An In atom (bonded to 5 O at 2.06 to 2.22 Å) in glassy InGaZnO4 (defect-free quenched configuration #5) was studied in HSE06 on r²SCAN geometries (remark: such values missed their lab check, which had only other elements; a learned potential made the glass; the sign means little, as η is near 1), where its ¹¹⁵In C_Q equals -229 MHz.

An In atom (bonded to 6 O at 2.12 to 2.25 Å) in amorphous mixed oxide of indium, gallium and zinc in the atomic proportions 4:2:3 (defect-free quenched configuration #1) was studied in LAK on r²SCAN geometries (remark: such values missed their lab check, which had only other elements; a learned potential made the glass), where its ¹¹⁵In C_Q equals 157 MHz.

Within LAK on r²SCAN geometries, an In atom (bonded to 5 O; 3.59 Å from the defect) at an O vacancy holding two H (charge +2; as one H on metal and a hydroxyl; the missing O was bonded to 4 In; nearest metals In at 2.1 Å, In at 2.2 Å, In at 2.3 Å, In at 2.7 Å and In at 3.6 Å) in amorphous mixed oxide of indium, gallium and zinc in the atomic proportions 4:1:1 (remark: such values missed their lab check, which had only other elements; a learned potential made the glass; includes a lasting rearrangement of the glass) is found to have a ¹¹⁵In C_Q of 202 MHz.

Within r²SCAN with semicore states, an In atom (bonded to 6 O at 2.07 to 2.45 Å) in amorphous mixed oxide of indium, gallium and zinc in the atomic proportions 2:1:1 (defect-free quenched configuration #6) (remark: such values missed their lab check, which had only other elements; a learned potential made the glass; the sign means little, as η is near 1) is found to have a ¹¹⁵In C_Q of 216 MHz.

An In atom (bonded to 5 O and 1 H; to 5 O without the defect; 1.94 Å from the defect) at interstitial H (charge -1; as H on metal; nearest metals Zn at 1.6 Å, In at 1.9 Å, Zn at 2.4 Å, Zn at 2.7 Å and In at 2.8 Å) in amorphous InZnO_x (In/Zn = 1/1) was studied in HSE06 on r²SCAN geometries (remark: such values missed their lab check, which had only other elements; a learned potential made the glass; usually not the lowest form at this charge), where its ¹¹⁵In C_Q equals 101 MHz.

Within DFT (r2SCAN), an In atom (bonded to 5 O at 2.09 to 2.28 Å) in amorphous mixed oxide of indium, gallium and zinc in the atomic proportions 3:1:2 (defect-free quenched configuration #6) (remark: such values missed their lab check, which had only other elements; a learned potential made the glass) is found to have a ¹¹⁵In C_Q of 359 MHz and an electric field gradient asymmetry parameter of 0.40.

Within r²SCAN with semicore states, an In atom (bonded to 5 O at 2.07 to 2.38 Å) in amorphous In-Ga-Zn oxide (In:Ga:Zn = 1:1:2) (defect-free, quenched sample 3) (remark: such values missed their lab check, which had only other elements; a learned potential made the glass) is found to have a ¹¹⁵In C_Q of 203 MHz.

Within HSE06 on r²SCAN geometries, an In atom (bonded to 5 O at 2.08 to 2.24 Å) (the higher in coupling of 2 such) in amorphous In-Zn oxide (In:Zn = 5:1) (defect-free, quenched sample 2) (remark: such values missed their lab check, which had only other elements; a learned potential made the glass) is found to have a ¹¹⁵In C_Q of 302 MHz.

Within LAK on r²SCAN geometries, an In atom (bonded to 6 O; 3.84 Å from the defect) at an O vacancy (charge 0; the missing O was bonded to 3 In; nearest metals In at 1.9 Å, In at 2.4 Å, In at 3.1 Å, In at 3.7 Å and In at 3.8 Å) in amorphous In2O3 (remark: such values missed their lab check, which had only other elements; a learned potential made the glass; the structure isn't a minimum in HSE06; it may ionize in a larger cell; includes a lasting rearrangement of the glass) is found to have a ¹¹⁵In C_Q of 60 MHz.

An In atom (bonded to 5 O at 2.06 to 2.19 Å) in amorphous mixed oxide of indium, gallium and zinc in the atomic proportions 3:1:1 (defect-free quenched configuration #3) was studied in HSE06 on r²SCAN geometries (remark: such values missed their lab check, which had only other elements; a learned potential made the glass), where its ¹¹⁵In C_Q equals 95 MHz.

An In atom (bonded to 5 O; to 6 O without the defect; 3.51 Å from the defect) at an O vacancy holding two H (charge 0; as two H on metals; the missing O was bonded to 1 In, 1 Ga and 1 Zn; nearest metals Zn at 1.9 Å, Ga at 1.9 Å, In at 2.3 Å, Zn at 3.4 Å and Zn at 3.5 Å) in amorphous mixed oxide of indium, gallium and zinc in the atomic proportions 5:1:6 was studied in DFT (r2SCAN) (remark: such values missed their lab check, which had only other elements; a learned potential made the glass; the sign means little, as η is near 1), where its ¹¹⁵In C_Q equals 205 MHz and its electric field gradient asymmetry parameter equals 0.97.

Within DFT (r2SCAN), an In atom (bonded to 6 O at 2.10 to 2.30 Å) in amorphous InGaO_x (In/Ga = 3/1) (defect-free quenched configuration #4) (remark: such values missed their lab check, which had only other elements; a learned potential made the glass; the sign means little, as η is near 1) is found to have a ¹¹⁵In C_Q of 201 MHz and an electric field gradient asymmetry parameter of 0.90.